DFT results

Q: What does r2SCAN+SOC give for BaGa2Se4 in I422?
A: The spin-orbit split-off energy is 0.38 eV, the valence-band spin-splitting energy is 0.00 meV and the conduction band spin-splitting energy is 0.00 meV.

Task: estimate the r2SCAN+SOC result for half-Heusler TiCoAs.
Answer: spin-orbit split-off energy 0.050 eV, valence-band spin-splitting energy 0.00 meV, conduction band spin-splitting energy 0.00 meV and conduction band spin splitting parameter αc 0.06 eV Å

Q: What does r2SCAN+SOC give for defect chalcopyrite zinc selenogallate?
A: The spin-orbit split-off energy is 0.38 eV, the valence-band spin-splitting energy is 0.00 meV and the conduction band spin-splitting energy is 0.00 meV.

Task: estimate the r2SCAN+SOC result for KAg3Mg4F12 in Im-3, cubic.
Answer: spin-orbit split-off energy 0.038 eV, valence-band spin-splitting energy 0.00 meV, VB spin-splitting coefficient α 0.00 eV Å, conduction band spin-splitting energy 0.00 meV and conduction band spin splitting parameter αc 0.00 eV Å

Q: What does r2SCAN+SOC give for cubic tungstic oxide?
A: The spin-orbit split-off energy is 0.020 eV, the valence-band spin-splitting energy is 0.00 meV, the VB spin-splitting coefficient α is 0.00 eV Å, the conduction-band split-off energy is 0.57 eV and the conduction band spin-splitting energy is 0.00 meV.

Q: What does r2SCAN+SOC give for Cs2RbCoH6 in Fm-3m, cubic?
A: The spin-orbit split-off energy is 0.086 eV, the valence-band spin-splitting energy is 0.00 meV, the VB spin-splitting coefficient α is 0.00 eV Å, the conduction band spin-splitting energy is 0.00 meV and the conduction band spin splitting parameter αc is 0.00 eV Å.

Q: What does r2SCAN+SOC give for CaMg4S5 in C2/m, monoclinic?
A: The spin-orbit split-off energy is 0.089 eV, the valence-band spin-splitting energy is 0.00 meV, the VB spin-splitting coefficient α is 0.00 eV Å, the conduction band spin-splitting energy is 0.00 meV and the conduction band spin splitting parameter αc is 0.00 eV Å.

Task: estimate the r2SCAN+SOC result for CoScTe in F-43m, cubic.
Answer: spin-orbit split-off energy 0.090 eV, valence-band spin-splitting energy 0.00 meV and conduction band spin-splitting energy 0.00 meV

Task: estimate the r2SCAN+SOC result for SrCa3Se4 in P4/mmm, tetragonal.
Answer: spin-orbit split-off energy 0.40 eV, valence-band spin-splitting energy 0.00 meV, VB spin-splitting coefficient α 0.00 eV Å, conduction band spin-splitting energy 0.00 meV and conduction band spin splitting parameter αc 0.00 eV Å

Task: estimate the r2SCAN+SOC result for CdZn3Se4 in P-4m2, tetragonal.
Answer: spin-orbit split-off energy 0.36 eV, valence-band spin-splitting energy 0.00 meV and conduction band spin-splitting energy 0.00 meV

Q: What does r2SCAN+SOC give for Y5ScN6 in C2/m, monoclinic?
A: The spin-orbit split-off energy is 0.052 eV, the valence-band spin-splitting energy is 0.00 meV, the VB spin-splitting coefficient α is 0.00 eV Å, the conduction band spin-splitting energy is 0.00 meV and the conduction band spin splitting parameter αc is 0.00 eV Å.

Q: What does r2SCAN+SOC give for Sr2CaSe3 in Immm, orthorhombic?
A: The spin-orbit split-off energy is 0.40 eV, the valence-band spin-splitting energy is 0.00 meV, the VB spin-splitting coefficient α is 0.00 eV Å, the conduction band spin-splitting energy is 0.00 meV and the conduction band spin splitting parameter αc is 0.00 eV Å.

Q: What does r2SCAN+SOC give for LaCu3Te3 in R-3, rhombohedral?
A: The spin-orbit split-off energy is 0.46 eV, the valence-band spin-splitting energy is 0.00 meV, the VB spin-splitting coefficient α is 0.00 eV Å, the conduction band spin-splitting energy is 0.00 meV and the conduction band spin splitting parameter αc is 0.00 eV Å.

Q: What does r2SCAN+SOC give for ZnIn2Se4 in I-4?
A: The spin-orbit split-off energy is 0.36 eV, the valence-band spin-splitting energy is 0.00 meV, the VB spin-splitting coefficient α is 0.06 eV Å, the conduction band spin-splitting energy is 0.00 meV and the conduction band spin splitting parameter αc is 0.08 eV Å.

Task: estimate the r2SCAN+SOC result for Rb2SiF6 in Fm-3m.
Answer: spin-orbit split-off energy 0.033 eV, valence-band spin-splitting energy 0.00 meV, VB spin-splitting coefficient α 0.00 eV Å, conduction band spin-splitting energy 0.00 meV and conduction band spin splitting parameter αc 0.00 eV Å

Q: What does r2SCAN+SOC give for Sr3SeS2 in P-3m1?
A: The spin-orbit split-off energy is 0.25 eV, the valence-band spin-splitting energy is 0.00 meV, the VB spin-splitting coefficient α is 0.00 eV Å, the conduction band spin-splitting energy is 0.00 meV and the conduction band spin splitting parameter αc is 0.00 eV Å.